Computed values

crystal, space group, method, result
RuScCa₂O₆, P2₁/c, r2SCAN, m_h* (∥ b) 2.3 mₑ; effective hole mass along a direction 6° from the a axis 2.4 mₑ; m* of holes at 6° from the normal to (001) 14 mₑ
CsCrSnSe4, Pm, r²SCAN+rVV10, m_h* (∥ b) 0.63 mₑ; m_h* (∥ a) 0.77 mₑ
CrAl₂GaS₆, C2/c, r2SCAN, effective hole mass along a direction 12° from the a axis 0.96 mₑ; m_h* (∥ b) 1.8 mₑ; m* of holes at 12° from the normal to (001) 3.0 mₑ
SmK₃F₆, P2₁/c, r2SCAN, m* of holes at 2° from the normal to (001) 21 mₑ; m_h* (∥ b) 43 mₑ
NpMg₂NaO₆, R3, r2SCAN, m_h (∥ ab) 3.7 mₑ; hole effective mass along the c axis 3.9 mₑ
MoCa₂O₄, Pbca, r²SCAN+U, m_h* (∥ b) 2.3 mₑ; m_h* (∥ a) 2.4 mₑ
Na₃CuCO₇P, P2₁/m, r2SCAN, m_h* (∥ a) 2.6 mₑ; m_h* (∥ b) 9.6 mₑ
Mn₂ZnO₄, I4₁/a, r²SCAN+U, m_h (∥ ab) 1.8 mₑ; hole effective mass along the c axis 9.4 mₑ
Zn₂Sr₂O₂SeS, P3m1, r2SCAN, m_h (∥ ab) 0.65 mₑ
C₄H₅N₃O₄S, P2₁/c, r²SCAN+rVV10, effective hole mass along a direction 3° from the a axis 1.6 mₑ; m* of holes at 3° from the normal to (001) 22 mₑ; m_h* (∥ b) 23 mₑ
KNa2NpF6, R3, r2SCAN, hole effective mass along the c axis 46 mₑ
YPb₂TlBr₈, P2/m, r²SCAN+rVV10, m_h* (∥ b) 0.49 mₑ; hole effective mass along the c axis 1.6 mₑ; m_h* (∥ a) 3.6 mₑ
AgMnI₄O₁₂, P1̄, r²SCAN+rVV10, hole effective mass at 37° from the c axis 19 mₑ
CoGeTeO₆, P3̄1c, r²SCAN+U, m_h (∥ ab) 5.8 mₑ; hole effective mass along the c axis 26 mₑ
Dy6IrO12, R-3, r2SCAN, m_h (∥ ab) 4.1 mₑ; hole effective mass along the c axis 6.1 mₑ
Pd₂HgRbF₈, P1̄, r2SCAN, hole effective mass at 6° from the c axis 3.0 mₑ; effective hole mass along a direction 7° from the a axis 8.6 mₑ
TaCuO₃, R3̄, r2SCAN, m_h (∥ ab) 7.9 mₑ; hole effective mass along the c axis 20 mₑ
KVCl2F, P4/mmm, r²SCAN+U, m_h (∥ ab) 10 mₑ; hole effective mass along the c axis 7.5 mₑ
GaLaRb₂O₄, I4̄, r2SCAN, m_h (∥ ab) 4.6 mₑ; hole effective mass along the c axis 17 mₑ
Y₂MoO₁₀Se₂, P1̄, r2SCAN, hole effective mass m_h* at 5° from [010] 7.0 mₑ; effective hole mass along a direction tilted 15° from the normal to the b–c plane 12 mₑ; m* of holes at 11° from the normal to (001) 24 mₑ
Ba3ZnSi2, P21/c, r2SCAN, m_h* (∥ b) 1.1 mₑ; effective hole mass along a direction tilted 14° from the normal to the b–c plane 1.5 mₑ; hole effective mass at 14° from the c axis 3.3 mₑ
SrMnO3, P63mc, r²SCAN+U, m_h (∥ ab) 1.7 mₑ; hole effective mass along the c axis 2.9 mₑ
C₃H₇FeN₂O₂S, P1̄, r²SCAN+rVV10, effective hole mass along a direction 3° from the a axis 1.8 mₑ; hole effective mass m_h* at 13° from [010] 23 mₑ
MnSbO₄, Pnc2, r²SCAN+U, m_h* (∥ b) 4.8 mₑ; hole effective mass along the c axis 5.4 mₑ; m_h* (∥ a) 12 mₑ